## Zn4Zr3Hf (Im-3m)
hybrid DFT (HSE06) results
formation energy: -0.27 eV per atom

## In4Al2PAs5 (P3m1)
r2SCAN+rVV10 results
formation energy: -0.42 eV per atom

## VTi5C3 (P31m)
hybrid DFT (HSE06) results
formation energy: -0.71 eV per atom

## BiCd2Ba4AsSb2 (Pm)
DFT-PBEsol results
formation energy: -0.83 eV per atom

## SrLiNaSiO4 (I-4)
DFT (LDA) results
formation energy: -2.96 eV per atom

## RuAsP (Pmn2_1)
PET-OMat-S+D3(BJ) (machine-learned potential) results
formation energy: -0.54 eV per atom

## Cu4ZrCd (F-43m)
hybrid DFT (HSE06) results
formation energy: -0.15 eV per atom

## CsCoO2 (P4/nmm)
hybrid DFT (HSE06) results
remark: not the ground state
formation energy: -1.36 eV per atom

## Cu2RuTi (P4/mmm)
DFT (r2SCAN) results
formation energy: -0.27 eV per atom

## PdPt7 (Fm-3m)
hybrid DFT (HSE06) results
remark: doubtful: it includes the strain energy of another functional's geometry
formation energy: -0.02 eV per atom

## CuNiSr2Sb2 (P-6m2)
hybrid DFT (HSE06) results
formation energy: -0.79 eV per atom

## OsSrCs2O6 (Fm-3m)
DFT (LDA) results
formation energy: -2.03 eV per atom